Relaxed structures from a DFT study of SiMe3(NMe2) adsorbed on fluorinated bixbyite In2O3(111), with 10.1 F per nm²

They can include metastable forms and reference structures, such as a clean host or a free molecule. Learned potentials proposed many of the starting structures, and made any amorphous part.

A slab (C5F18H15In48NO63Si), relaxed in r2SCAN+rVV10 with the first 40 atoms held:
151
Lattice="14.3236 0 0 -7.1618 12.4046 0 0 0 30" pbc="T T F"
O -0.072 6.263 5
O 1.769 9.211 5
O -1.705 9.331 5
O 3.417 6.011 5.369
O -3.668 6.436 5.37
O 0.243 12.359 5.369
O 10.505 0.03 5.508
O 8.788 2.981 5.468
O 1.933 3.287 5.507
O 5.347 3.3 5.468
O 7.343 6.12 5.468
O 9.039 9.083 5.508
In -0.003 8.268 5.784
In 6.966 1.944 5.857
In 9.152 5.06 5.857
In 5.36 5.396 5.857
In -1.804 5.543 5.966
In 3.259 8.071 5.965
In -1.462 11.191 5.966
In 10.611 2.016 6.104
In 3.6 2.203 6.105
In 1.517 5.307 6.093
In 7.268 8.181 6.105
In -3.327 8.433 6.094
In 1.802 11.065 6.093
In 0.326 2.225 6.333
In -5.4 11.005 6.333
In 5.066 11.575 6.333
O 1.904 0.682 6.372
O 12.775 1.308 6.37
O 6.798 10.41 6.373
O 5.116 0.781 6.595
O 11.085 4.04 6.595
O 5.277 7.579 6.595
O -0.346 4.232 6.854
O 3.665 9.989 6.854
O -3.326 10.585 6.854
O 1.596 7.308 7.069
O -1.633 7.364 7.07
O 0.03 10.133 7.069
O 7.235 2.212 7.918
O 5.418 5.049 7.939
O 8.794 5.149 7.923
O 10.563 1.825 8.215
O 3.428 2.377 8.22
O 7.462 8.165 8.235
O 1.985 11.623 8.337
O 1.896 4.913 8.376
O -3.934 8.281 8.362
O 0.317 1.998 8.511
O -5.605 11.136 8.485
O 5.316 11.673 8.461
In 5.354 1.29 8.733
In 12.586 1.347 8.776
In 10.518 4.031 8.761
In 5.61 7.081 8.802
In 6.866 10.186 8.82
In 2.06 0.833 8.855
In 7.15 4.083 8.946
In 0.036 4.165 9.034
In -3.58 10.284 8.981
In 3.56 10.325 8.97
In 8.737 1.162 9.09
In 1.754 7 9.113
In -2.079 7.383 9.118
In 0.255 10.498 9.135
In 3.748 4.3 9.163
In 8.92 6.932 9.153
O 5.186 9.044 9.52
O -3.219 12.323 9.491
O -1.917 3.409 9.569
O -0.289 6.302 9.584
O -1.58 9.474 9.56
O 6.859 0.124 9.651
O 3.789 6.483 9.721
O 1.818 9.065 9.711
O 10.782 5.905 9.768
O 5.448 3.106 9.89
O 8.91 3.234 9.941
O 7.076 5.887 9.984
O 12.743 0.915 10.861
O 7.189 10.434 10.944
O 1.81 0.8 10.964
O 3.724 10.778 11.036
O -3.81 10.168 11.148
O 9.1 0.829 11.152
O 8.807 7.523 11.206
O 0.205 4.049 11.277
O 3.236 4.216 11.277
F 1.679 6.606 11.311
O -2.054 7.466 11.466
O 0.182 10.592 11.497
F 5.793 7.379 11.611
In -1.579 2.94 11.685
In -1.677 9.481 11.733
In -3.61 12.259 11.694
In -0.378 6.195 11.756
In 5.336 9.485 11.757
In -7.069 12.397 11.789
In 7.17 0.228 11.855
In 4.913 3.07 11.933
In 3.765 6.393 11.89
In 1.999 9.576 11.902
O 5.257 1.028 12.008
F 7.035 3.5 12.035
In 10.523 6.439 11.958
In 10.92 0.178 12.067
In 9.132 2.895 12.066
In 7.393 5.926 12.088
In 8.789 9.375 12.167
O 9.244 4.933 12.428
F -2.166 4.956 12.37
F 0.193 8.255 12.539
O 3.596 8.41 12.45
O 11.045 2.205 12.632
F 5.346 5.109 12.629
In 1.689 3.792 12.843
F -0.055 1.885 12.909
F -2.173 11.012 13.024
F -5.427 11.433 13.007
F 5.548 11.616 12.955
F 3.215 2.294 13.077
F 6.953 9.233 13.186
F 2.392 11.297 13.212
F 7.956 1.521 13.345
F -4.053 8.234 13.261
F 0.294 5.417 13.524
F 2.867 5.466 13.547
F 7.382 6.591 13.936
H 1.076 1.162 14.623
H 4.614 4.503 14.782
H -0.652 2.919 14.939
N 1.445 3.199 15.119
H 2.723 1.491 15.173
C 1.676 1.738 15.322
H 4.57 2.819 15.365
H 1.697 6.273 15.418
H -0.17 4.539 15.477
C 0.048 3.48 15.559
C 4.362 3.86 15.624
Si 2.616 4.104 16.22
H 1.379 1.46 16.336
H 5.04 4.124 16.442
C 2.066 5.873 16.361
H -0.088 3.154 16.594
H 2.92 6.485 16.667
H 1.292 5.983 17.123
C 2.499 3.311 17.913
H 2.95 2.319 17.951
H 1.481 3.242 18.299
H 3.058 3.947 18.605

A slab (C5F18H15In48NO63Si), relaxed in r2SCAN+rVV10 with the first 40 atoms held:
151
Lattice="14.3236 0 0 -7.1618 12.4046 0 0 0 30" pbc="T T F"
O -0.072 6.263 5
O 1.769 9.211 5
O -1.705 9.331 5
O 3.417 6.011 5.369
O -3.668 6.436 5.37
O 0.243 12.359 5.369
O 10.505 0.03 5.508
O 8.788 2.981 5.468
O 1.933 3.287 5.507
O 5.347 3.3 5.468
O 7.343 6.12 5.468
O 9.039 9.083 5.508
In -0.003 8.268 5.784
In 6.966 1.944 5.857
In 9.152 5.06 5.857
In 5.36 5.396 5.857
In -1.804 5.543 5.966
In 3.259 8.071 5.965
In -1.462 11.191 5.966
In 10.611 2.016 6.104
In 3.6 2.203 6.105
In 1.517 5.307 6.093
In 7.268 8.181 6.105
In -3.327 8.433 6.094
In 1.802 11.065 6.093
In 0.326 2.225 6.333
In -5.4 11.005 6.333
In 5.066 11.575 6.333
O 1.904 0.682 6.372
O 12.775 1.308 6.37
O 6.798 10.41 6.373
O 5.116 0.781 6.595
O 11.085 4.04 6.595
O 5.277 7.579 6.595
O -0.346 4.232 6.854
O 3.665 9.989 6.854
O -3.326 10.585 6.854
O 1.596 7.308 7.069
O -1.633 7.364 7.07
O 0.03 10.133 7.069
O 7.234 2.212 7.918
O 5.418 5.049 7.939
O 8.793 5.149 7.923
O 10.563 1.825 8.215
O 3.428 2.377 8.22
O 7.462 8.165 8.235
O 1.984 11.624 8.337
O 1.896 4.913 8.376
O -3.935 8.281 8.361
O 0.317 1.998 8.512
O -5.605 11.137 8.486
O 5.316 11.673 8.461
In 5.354 1.29 8.734
In 12.585 1.347 8.776
In 10.517 4.031 8.761
In 5.609 7.081 8.802
In 6.866 10.186 8.82
In 2.061 0.833 8.856
In 7.15 4.083 8.946
In 0.036 4.165 9.034
In -3.58 10.283 8.98
In 3.56 10.325 8.969
In 8.737 1.162 9.09
In 1.754 7.001 9.113
In -2.079 7.383 9.118
In 0.255 10.498 9.135
In 3.747 4.3 9.164
In 8.919 6.932 9.153
O 5.186 9.044 9.52
O -3.219 12.322 9.491
O -1.917 3.409 9.569
O -0.29 6.301 9.583
O -1.58 9.473 9.56
O 6.858 0.125 9.651
O 3.789 6.484 9.721
O 1.818 9.065 9.71
O 10.781 5.904 9.767
O 5.447 3.107 9.891
O 8.909 3.234 9.941
O 7.075 5.887 9.984
O 12.744 0.915 10.861
O 7.19 10.434 10.944
O 1.813 0.802 10.966
O 3.724 10.778 11.035
O -3.81 10.166 11.148
O 9.099 0.829 11.152
O 8.807 7.523 11.206
O 0.205 4.05 11.279
O 3.235 4.219 11.278
F 1.678 6.608 11.31
O -2.056 7.466 11.464
O 0.182 10.593 11.496
F 5.792 7.379 11.612
In -1.579 2.939 11.685
In -1.676 9.48 11.732
In -3.608 12.255 11.693
In -0.379 6.195 11.754
In 5.336 9.485 11.757
In -7.068 12.397 11.789
In 7.167 0.229 11.854
In 4.912 3.072 11.935
In 3.765 6.393 11.89
In 1.999 9.577 11.902
O 5.253 1.03 12.008
F 7.034 3.503 12.034
In 10.522 6.438 11.958
In 10.92 0.178 12.066
In 9.132 2.895 12.066
In 7.392 5.925 12.089
In 8.789 9.373 12.168
O 9.243 4.932 12.428
F -2.167 4.955 12.368
F 0.191 8.257 12.537
O 3.596 8.411 12.45
O 11.045 2.205 12.632
F 5.345 5.109 12.637
In 1.688 3.798 12.847
F -0.054 1.881 12.908
F -2.172 11.011 13.023
F -5.426 11.432 13.006
F 5.548 11.616 12.954
F 3.225 2.315 13.098
F 6.952 9.234 13.186
F 2.393 11.297 13.213
F 7.952 1.522 13.344
F -4.053 8.233 13.261
F 0.291 5.424 13.523
F 2.863 5.473 13.548
F 7.388 6.596 13.934
H 1.089 1.167 14.627
H 4.587 4.531 14.82
H -0.668 2.902 14.919
N 1.424 3.21 15.121
H 2.723 1.52 15.196
C 1.671 1.752 15.332
H 4.552 2.86 15.433
H 1.664 6.296 15.397
C 0.018 3.475 15.544
H -0.212 4.53 15.455
C 4.327 3.902 15.669
Si 2.569 4.135 16.234
H 1.365 1.473 16.343
C 2.003 5.9 16.352
H 4.987 4.188 16.494
H -0.126 3.151 16.579
H 2.842 6.516 16.687
H 1.202 6.006 17.087
C 2.429 3.355 17.931
H 2.888 2.367 17.986
H 1.405 3.28 18.301
H 2.971 4.002 18.627

A slab (C5F18H15In48NO63Si), relaxed in r2SCAN+rVV10 with the first 40 atoms held:
151
Lattice="14.3236 0 0 -7.1618 12.4046 0 0 0 30" pbc="T T F"
O -0.072 6.263 5
O 1.769 9.211 5
O -1.705 9.331 5
O 3.417 6.011 5.369
O -3.668 6.436 5.37
O 0.243 12.359 5.369
O 10.505 0.03 5.508
O 8.788 2.981 5.468
O 1.933 3.287 5.507
O 5.347 3.3 5.468
O 7.343 6.12 5.468
O 9.039 9.083 5.508
In -0.003 8.268 5.784
In 6.966 1.944 5.857
In 9.152 5.06 5.857
In 5.36 5.396 5.857
In -1.804 5.543 5.966
In 3.259 8.071 5.965
In -1.462 11.191 5.966
In 10.611 2.016 6.104
In 3.6 2.203 6.105
In 1.517 5.307 6.093
In 7.268 8.181 6.105
In -3.327 8.433 6.094
In 1.802 11.065 6.093
In 0.326 2.225 6.333
In -5.4 11.005 6.333
In 5.066 11.575 6.333
O 1.904 0.682 6.372
O 12.775 1.308 6.37
O 6.798 10.41 6.373
O 5.116 0.781 6.595
O 11.085 4.04 6.595
O 5.277 7.579 6.595
O -0.346 4.232 6.854
O 3.665 9.989 6.854
O -3.326 10.585 6.854
O 1.596 7.308 7.069
O -1.633 7.364 7.07
O 0.03 10.133 7.069
O 7.234 2.212 7.918
O 5.417 5.049 7.939
O 8.791 5.149 7.922
O 10.564 1.822 8.215
O 3.428 2.378 8.221
O 7.459 8.165 8.235
O 1.986 11.621 8.338
O 1.898 4.913 8.375
O -3.936 8.282 8.359
O 0.318 1.997 8.51
O -5.605 11.136 8.486
O 5.315 11.672 8.463
In 5.355 1.289 8.732
In 12.587 1.346 8.778
In 10.519 4.031 8.761
In 5.607 7.079 8.803
In 6.867 10.187 8.825
In 2.06 0.832 8.855
In 7.15 4.083 8.944
In 0.035 4.165 9.031
In -3.582 10.283 8.98
In 3.562 10.325 8.971
In 8.738 1.16 9.087
In 8.917 6.933 9.15
In 1.759 7 9.114
In -2.08 7.385 9.116
In 0.256 10.496 9.135
In 3.746 4.301 9.166
O 5.187 9.04 9.525
O -3.218 12.323 9.489
O 6.859 0.122 9.65
O -1.918 3.405 9.567
O -0.288 6.306 9.577
O -1.581 9.476 9.559
O 3.79 6.479 9.732
O 1.82 9.065 9.712
O 10.778 5.908 9.761
O 5.447 3.108 9.887
O 8.91 3.233 9.937
O 7.072 5.886 9.987
O 12.757 0.916 10.866
O 7.187 10.437 10.948
O 1.815 0.798 10.965
O 3.73 10.775 11.039
O 9.103 0.827 11.149
O -3.812 10.168 11.148
O 8.802 7.528 11.2
O 0.21 4.05 11.261
O 3.239 4.22 11.289
F 1.677 6.606 11.312
O -2.056 7.468 11.461
O 0.182 10.587 11.499
F 5.784 7.362 11.63
In -1.57 2.938 11.686
In -0.377 6.195 11.745
In -1.681 9.481 11.732
In -3.603 12.259 11.69
In 5.336 9.476 11.757
In -7.061 12.401 11.804
In 7.174 0.225 11.852
In 4.917 3.073 11.928
In 3.76 6.379 11.912
In 10.514 6.447 11.949
In 2 9.573 11.904
O 5.263 1.032 12.003
F 7.037 3.517 12.022
In 10.925 0.177 12.065
In 9.138 2.897 12.059
In 7.387 5.916 12.092
In 8.784 9.374 12.169
F -2.178 4.96 12.319
O 9.246 4.932 12.424
F 0.19 8.246 12.544
O 3.594 8.405 12.452
O 11.048 2.204 12.624
F 5.337 5.093 12.69
In 1.673 3.779 12.849
F -0.017 1.914 12.911
F -2.171 11.016 13.021
F -5.424 11.432 13.012
F 5.554 11.639 12.97
F 3.218 2.286 13.07
F 6.943 9.244 13.189
F 2.389 11.299 13.21
F 7.953 1.533 13.335
F -4.048 8.24 13.255
F 0.245 5.364 13.514
F 2.819 5.48 13.56
F 7.444 6.635 13.917
H -1.64 4.288 14.48
H 2.123 1.219 14.663
H 12.765 2.61 15.043
H 0.421 1.391 15.116
H 3.656 3.083 15.228
N 1.54 3.207 15.151
C 1.432 1.728 15.329
C -1.446 3.654 15.343
H 1.056 6.249 15.505
H 3.004 4.684 15.617
C 2.853 3.617 15.734
H 12.092 3.853 16.078
Si 0.202 3.995 16.135
H 1.687 1.464 16.358
C 0.612 5.79 16.387
H -0.307 6.337 16.619
H 2.888 3.352 16.795
H 1.291 5.919 17.233
H -0.199 2.135 17.77
C 0.181 3.157 17.81
H 1.151 3.143 18.311
H -0.497 3.729 18.449

A slab (C5F18H15In48NO63Si), relaxed in r2SCAN+rVV10 with the first 40 atoms held:
151
Lattice="14.3236 0 0 -7.1618 12.4046 0 0 0 30" pbc="T T F"
O -0.072 6.263 5
O 1.769 9.211 5
O -1.705 9.331 5
O 3.417 6.011 5.369
O -3.668 6.436 5.37
O 0.243 12.359 5.369
O 10.505 0.03 5.508
O 8.788 2.981 5.468
O 1.933 3.287 5.507
O 5.347 3.3 5.468
O 7.343 6.12 5.468
O 9.039 9.083 5.508
In -0.003 8.268 5.784
In 6.966 1.944 5.857
In 9.152 5.06 5.857
In 5.36 5.396 5.857
In -1.804 5.543 5.966
In 3.259 8.071 5.965
In -1.462 11.191 5.966
In 10.611 2.016 6.104
In 3.6 2.203 6.105
In 1.517 5.307 6.093
In 7.268 8.181 6.105
In -3.327 8.433 6.094
In 1.802 11.065 6.093
In 0.326 2.225 6.333
In -5.4 11.005 6.333
In 5.066 11.575 6.333
O 1.904 0.682 6.372
O 12.775 1.308 6.37
O 6.798 10.41 6.373
O 5.116 0.781 6.595
O 11.085 4.04 6.595
O 5.277 7.579 6.595
O -0.346 4.232 6.854
O 3.665 9.989 6.854
O -3.326 10.585 6.854
O 1.596 7.308 7.069
O -1.633 7.364 7.07
O 0.03 10.133 7.069
O 7.233 2.186 7.921
O 5.431 5.056 7.937
O 8.755 5.133 7.914
O 10.551 1.795 8.21
O 3.437 2.386 8.216
O 7.486 8.154 8.256
O -3.95 8.309 8.349
O 1.895 4.921 8.376
O 1.97 11.598 8.357
O 0.318 1.996 8.501
O -5.611 11.157 8.489
O 5.312 11.665 8.468
In 5.359 1.291 8.734
In 10.51 4.02 8.745
In 12.587 1.336 8.776
In 5.63 7.088 8.797
In 6.876 10.183 8.818
In 2.058 0.849 8.858
In 7.16 4.078 8.936
In -0.005 4.189 8.986
In -3.584 10.29 8.973
In 3.56 10.318 8.974
In 8.731 1.139 9.099
In 3.773 4.31 9.119
In 1.751 6.992 9.125
In -2.12 7.361 9.117
In 0.238 10.467 9.148
In 8.987 6.911 9.214
O -1.933 3.365 9.539
O 5.196 9.043 9.538
O -3.227 12.337 9.488
O 10.826 5.877 9.621
O -0.306 6.348 9.602
O -1.593 9.432 9.591
O 6.838 0.098 9.675
O 3.807 6.494 9.738
O 1.819 9.051 9.731
O 5.473 3.103 9.897
O 8.899 3.208 9.937
O 7.092 5.902 9.982
O 12.777 0.923 10.886
O 7.182 10.474 10.948
O 1.829 0.886 10.99
O 3.724 10.774 11.048
O 0.165 4.053 11.132
O -3.841 10.199 11.118
O 9.083 0.797 11.168
O 3.31 4.205 11.211
F 1.669 6.46 11.319
O 8.943 7.499 11.288
O 0.147 10.553 11.534
In -1.596 2.942 11.66
O -2.166 7.434 11.66
F 5.843 7.381 11.693
In -1.75 9.448 11.748
In -3.619 12.254 11.685
In 0.12 0.047 11.834
In -0.446 6.18 11.755
In 5.326 9.491 11.751
In 7.128 0.199 11.865
In 3.77 6.382 11.913
In 1.983 9.562 11.912
In 9.13 2.865 12.044
In 4.931 3.083 11.957
In 7.442 5.911 12.043
In 10.917 0.166 12.088
O 5.212 1.051 12.054
F 7.027 3.518 12.056
In 8.733 9.406 12.123
F -2.202 4.917 12.239
O 9.242 4.881 12.439
O 3.59 8.393 12.444
In 1.687 3.786 12.536
F 0.241 8.168 12.524
O 11.043 2.188 12.642
In 10.442 6.564 12.638
F 5.39 5.149 12.709
F 0.093 2.065 12.93
F -2.17 11.033 13.004
F -5.442 11.475 12.996
F 5.565 11.679 12.982
F 6.899 9.292 13.204
F 2.4 11.265 13.231
F 7.913 1.508 13.336
F 3.152 2.502 13.256
F -4.062 8.653 13.382
F 0.235 5.127 13.468
F 2.818 5.351 13.502
F 7.994 6.864 13.738
H -1.305 6.995 14.345
H -1.833 4.718 14.517
H 10.806 4.171 14.596
N -3.246 6.268 14.846
H 8.443 4.832 15.006
C -2.787 4.856 15.02
H -2.408 8.208 15.032
C -2.087 7.169 15.087
H 8.339 8.401 15.265
C 8.586 5.158 16.036
H -4.493 9.05 15.974
H -2.647 4.623 16.078
Si 9.789 6.574 16.14
H -1.643 6.975 16.067
C 9.063 8.28 16.066
H 7.612 5.48 16.41
H 8.916 4.308 16.636
H 8.553 8.445 17.021
C -3.646 6.49 17.793
H -3.037 5.6 17.954
H -3.027 7.369 17.979
H 9.9 6.484 18.563

A slab (C5F18H15In48NO63Si), relaxed in r2SCAN+rVV10 with the first 40 atoms held:
151
Lattice="14.3236 0 0 -7.1618 12.4046 0 0 0 30" pbc="T T F"
O -0.072 6.263 5
O 1.769 9.211 5
O -1.705 9.331 5
O 3.417 6.011 5.369
O -3.668 6.436 5.37
O 0.243 12.359 5.369
O 10.505 0.03 5.508
O 8.788 2.981 5.468
O 1.933 3.287 5.507
O 5.347 3.3 5.468
O 7.343 6.12 5.468
O 9.039 9.083 5.508
In -0.003 8.268 5.784
In 6.966 1.944 5.857
In 9.152 5.06 5.857
In 5.36 5.396 5.857
In -1.804 5.543 5.966
In 3.259 8.071 5.965
In -1.462 11.191 5.966
In 10.611 2.016 6.104
In 3.6 2.203 6.105
In 1.517 5.307 6.093
In 7.268 8.181 6.105
In -3.327 8.433 6.094
In 1.802 11.065 6.093
In 0.326 2.225 6.333
In -5.4 11.005 6.333
In 5.066 11.575 6.333
O 1.904 0.682 6.372
O 12.775 1.308 6.37
O 6.798 10.41 6.373
O 5.116 0.781 6.595
O 11.085 4.04 6.595
O 5.277 7.579 6.595
O -0.346 4.232 6.854
O 3.665 9.989 6.854
O -3.326 10.585 6.854
O 1.596 7.308 7.069
O -1.633 7.364 7.07
O 0.03 10.133 7.069
O 7.239 2.196 7.922
O 5.428 5.047 7.938
O 8.792 5.144 7.925
O 10.556 1.809 8.215
O 3.437 2.371 8.22
O 7.462 8.174 8.237
O 1.907 4.914 8.368
O -3.93 8.283 8.359
O 1.979 11.61 8.354
O 0.315 1.998 8.509
O -5.604 11.148 8.494
O 5.313 11.675 8.471
In 5.356 1.284 8.737
In 12.586 1.347 8.784
In 10.51 4.029 8.758
In 5.609 7.086 8.803
In 6.87 10.196 8.831
In 2.058 0.843 8.867
In 7.152 4.071 8.952
In 0.009 4.187 8.987
In -3.583 10.286 8.978
In 3.562 10.322 8.974
In 8.736 1.15 9.101
In 3.774 4.292 9.133
In 8.925 6.936 9.14
In 1.766 6.991 9.118
In -2.071 7.383 9.119
In 0.254 10.482 9.139
O 5.191 9.048 9.531
O -3.226 12.323 9.506
O -1.943 3.399 9.556
O -0.281 6.328 9.596
O -1.585 9.472 9.57
O 6.849 0.108 9.674
O 1.822 9.054 9.732
O 10.787 5.912 9.769
O 3.801 6.478 9.752
O 5.474 3.084 9.913
O 8.91 3.224 9.944
O 7.075 5.892 9.971
O 12.782 0.935 10.893
O 1.828 0.863 10.999
O 7.192 10.461 10.961
O 3.733 10.783 11.048
O 0.161 4.051 11.139
O -3.821 10.158 11.148
O 9.089 0.817 11.171
O 3.288 4.152 11.21
O 8.813 7.529 11.193
F 1.694 6.481 11.325
O -2.035 7.458 11.502
O 0.169 10.57 11.535
F 5.819 7.398 11.64
In -1.588 2.951 11.683
In -1.695 9.475 11.739
In -3.618 12.237 11.703
In 0.12 0.025 11.835
In -0.368 6.175 11.788
In 5.34 9.494 11.757
In 7.143 0.216 11.863
In 3.771 6.391 11.929
In 2.001 9.578 11.917
In 4.929 3.066 11.983
F 7.051 3.548 12.034
In 10.525 6.449 11.956
In 10.924 0.179 12.084
O 5.218 1.027 12.067
In 9.132 2.887 12.06
In 7.411 5.927 12.058
In 8.773 9.369 12.174
O 9.26 4.929 12.419
F -2.16 4.954 12.36
In 1.686 3.727 12.54
F 0.256 8.182 12.544
O 3.596 8.405 12.452
O 11.043 2.205 12.635
F 5.362 5.151 12.638
F 0.094 2.045 12.932
F -2.184 10.999 13.034
F -5.418 11.437 13.008
F 5.569 11.665 12.983
F 6.937 9.259 13.209
F 2.407 11.29 13.232
F 7.909 1.532 13.34
F 3.117 2.42 13.264
F -4.055 8.247 13.259
F 0.286 5.104 13.477
F 2.837 5.296 13.495
F 7.578 6.673 13.883
H 5.735 3.168 14.201
H 8.118 4.088 14.525
H 5.486 7.265 14.602
H 4.01 6.371 15.073
C 5.49 3.423 15.261
H 4.475 3.82 15.291
C 4.887 6.905 15.44
C 7.813 3.956 15.579
H 5.519 2.454 15.776
H 7.958 2.901 15.834
N 6.443 4.35 15.773
H 4.528 7.774 15.999
H 8.484 4.571 16.174
H 8.086 7.014 16.235
Si 5.941 5.853 16.556
C 7.465 6.767 17.097
H 7.163 7.705 17.57
H 4.034 4.761 17.735
H 8.061 6.212 17.825
C 4.91 5.341 18.036
H 4.548 6.223 18.569
H 5.489 4.736 18.737
